Simulation summary

Task: estimate the RPBE-D3//r2SCAN+rVV10 result for AlCl₃(ads) on a-SiO₂, OH site density 4.1 /nm² (coverage 0.69 per nm², intact) (remark: the same calculation in r2SCAN+rVV10 missed its lab check; one small patch, and a learned potential made the glass; the surface is metastable, as it has a lower form).
Answer: adsorption energy (against half a free Al2Cl6 molecule) -0.96 eV

Task: estimate the r2SCAN+rVV10 result for (CH3)2AlCl adsorbed on Si(100)-(2×1) with each dimer atom bonded to a single Br (coverage 0.85 per nm², intact) (remark: not checked against measurements; at best metastable, as a reacted form is lower in r2SCAN+rVV10).
Answer: adsorption energy (against half a free [AlMe2Cl]2 molecule) 0.26 eV